[PBE] SnSi₅C₆ [#156], -3% biaxial strain in the (0001) plane (remark: doubtful): E_strained − E_unstrained = 34.70 meV atom⁻¹
[r2SCAN+D3(BJ)] 2H-plumbous iodide, -2.25% biaxial strain in the (0001) plane: E_strained − E_unstrained = 4.037 meV atom⁻¹, mean in-plane stress (negative in compression) = -0.687 GPa
[PET-OMat-S (machine-learned potential)] TiFeO4 [C222], +1.5% uniaxial strain along [110], other dimensions held: E_strained − E_unstrained = 1.938 meV atom⁻¹, uniaxial stress (+ tensile, − compressive) = 3.446 GPa
[PBE] InScN₂ [#8], +2.4% shear strain between [001] and [010]: E_strained − E_unstrained = 1.081 meV atom⁻¹, tangential stress = 0.946 GPa